crystal; symmetry; case; method; remark; isotropic ²⁷Al hyperfine coupling a [MHz]; axial ²⁷Al hyperfine coupling b (A∥ = a + 2b) [MHz]
theta-Al2O3; -; N incorporated on the O sublattice (N_{O}), charge 0, spin 1/2, on the O site with 3 Al at a mean 1.79 Å, about Cs symmetry, nucleus: Al with 5 O at 1.88 to 2.02 Å and 1 N at 1.91 Å, 1.91 Å from the atom with the most spin; DD-PBE0 on HSE06 geometries; the isotropic part lacks core polarization; -30.3; 0.76
wurtzite AlN; P63mc; C on Al's site, charge -2, spin 1/2, about Cs symmetry, nucleus: Al with 4 N at 1.88 to 1.95 Å, 3.15 Å from the atom with the most spin, mean of 2 alike; DD-PBE0 on HSE06 geometries; "this charge is never the stable one; the isotropic part lacks core polarization"; 43.9; 2.70
GaInO4Zn; P2/m; vacancy-Al pair (V_{Ga}–Al_{Ga}), Ga and Zn ordered in rows, charge -2, spin 1/2, about Cs symmetry, nucleus: Al with 5 O at 1.81 to 1.91 Å, part of the defect, 1.83 Å from the atom with the most spin; r2SCAN on HSE06 geometries; the isotropic part lacks core polarization; -27.7; 0.57
diamond cubic Si; Fd-3m; Cr-Al pair (Cr_{i}–Al_{Si}), charge 0, spin 5/2, about C3v symmetry, nucleus: Al with 4 Si at 2.36 to 2.49 Å and 1 Cr at 2.51 Å, part of the defect, 2.51 Å from the atom with the most spin; DFT-HSE06; the isotropic part lacks core polarization; -7.76; 0.17
alpha-GaN; -; N-Al pair (N_{i}–Al_{Ga}), charge 0, spin 1/2, about C1 symmetry, nucleus: Al with 5 N at 1.85 to 2.15 Å, part of the defect, 1.85 Å from the atom with the most spin; DFT-HSE06; the isotropic part lacks core polarization; -9.60; 2.22
alpha-quartz O2Si; P3221; As-Al pair (As_{Si}–Al_{Si}), charge +1, spin 1/2, about C1 symmetry, nucleus: Al with 4 O at 1.68 to 1.81 Å, part of the defect, 1.81 Å from the atom with the most spin; DD-PBE0 on HSE06 geometries; "HSE06, which gave the structure, may spread the hole too far; the isotropic part lacks core polarization"; -25.0; 1.20
antiferrodistortive O3SrTi; -; Al incorporated on the Ti sublattice (Al_{Ti}), charge +1, spin 1, about C1 symmetry, nucleus: Al with 6 O at 1.87 to 1.94 Å, part of the defect, 1.94 Å from the atom with the most spin; PBEsol on HSE06 geometries; "some of the distortion may be the host's own; the isotropic part lacks core polarization"; -13.6; 0.05
Si2N2O; Cmc21; Al on Si's site next to interstitial H, charge +1, spin 1/2, about C1 symmetry, nucleus: Al with 1 O at 1.68 Å and 3 N at 1.78 to 1.93 Å, part of the defect, 1.88 Å from the atom with the most spin; DFT-HSE06; the isotropic part lacks core polarization; -23.1; 0.54
ordered Hf0.5Zr0.5O2; Pc; vacancy-Al pair (V_{O}–Al_{Hf}), polar orthorhombic phase, Hf and Zr in alternate (001) planes, charge 0, spin 1/2, on the O site with 2 Hf and 2 Zr at a mean 2.19 Å, about C1 symmetry, nucleus: Al with 6 O at 1.90 to 2.14 Å, part of the defect, 3.79 Å from the atom with the most spin; r2SCAN on HSE06 geometries; the isotropic part lacks core polarization; 0.90; 0.35
rutile O2Ti; -; vacancy-Al pair (V_{O}–Al_{Ti}), charge 0, spin 1/2, about C1 symmetry, nucleus: Al with 5 O at 1.76 to 1.95 Å, part of the defect, 2.87 Å from the atom with the most spin; PBEsol on HSE06 geometries; the isotropic part lacks core polarization; 14.2; 0.33
polar orthorhombic HfO2; Pca21; Al incorporated on the Hf sublattice (Al_{Hf}), charge 0, spin 1/2, about C1 symmetry, nucleus: Al with 6 O at 1.91 to 2.01 Å, part of the defect, 1.97 Å from the atom with the most spin; DD-PBE0 on HSE06 geometries; "a lower, rearranged state exists; the electron may be partly the host's own; the isotropic part lacks core polarization"; -24.3; 0.91